{"formula": "an O vacancy near the interface of monoclinic HfO2(001) on amorphous SiO2", "case": "6.2 Å into the amorphous SiO2 from interface 1", "xc": "HSE06", "remark": "one site in one model; includes a wider rearrangement of the stack; this method missed its lab check", "+2/0 transition energy with respect to the valence-band top of monoclinic HfO₂ [eV]": 3.73}